Simulation summary

1. monoclinic WTaS4 (Cm, no. 8): PBE+D3(BJ) mean spacing of the layers 5.917 Å
2. monoclinic VMoS3Te (Pm, no. 6): PBE+D3(BJ) mean spacing of the layers 6.197 Å
3. monoclinic SnSSe (Pm, no. 6): r2SCAN+D3(BJ) mean spacing of the layers 6.115 Å
4. monoclinic GaIn3Se3S (Pm, no. 6): PBE+D3(BJ) mean spacing of the layers 8.150 Å
5. monoclinic WNbTe4 (Cm, no. 8): PBE+D3(BJ) mean spacing of the layers 6.674 Å
6. HfTaPtSe6 (Cm): PBE+D3(BJ) mean spacing of the layers 5.985 Å
7. monoclinic Pt3SSe5 (Cm, no. 8): PBE+D3(BJ) mean spacing of the layers 4.805 Å
8. monoclinic As2Te3 (C2/m, no. 12): PBE+D3(BJ) mean spacing of the layers 6.997 Å
9. monoclinic Sc2Sb2S3Te3 (Cm, no. 8): PBE+D3(BJ) mean spacing of the layers 9.672 Å
10. monoclinic W2SSe2Te (Cm, no. 8): r2SCAN+D3(BJ) mean spacing of the layers 6.660 Å
11. monoclinic MoSeTe (Pm, no. 6): PBE+D3(BJ) mean spacing of the layers 13.07 Å
12. MoWTe4 (C2/m): rVV10 mean spacing of the layers 7.115 Å
13. monoclinic ordered ZrSe1.5S0.5 (Cm, no. 8): PBE+D3(BJ) mean spacing of the layers 5.962 Å
14. monoclinic Pt4S3Se4Te (Pm, no. 6): PBE+D3(BJ) mean spacing of the layers 9.606 Å
15. monoclinic BiSbSeTe2 (C2/m, no. 12): PBE+D3(BJ) mean spacing of the layers 9.851 Å
16. monoclinic ReTaS4 (Pm, no. 6): PBE+D3(BJ) mean spacing of the layers 6.017 Å